PET-OMat-S (machine-learned potential) gives CuIn4 [Im-3m] a mean atomic volume of 25.3 Å^3/atom.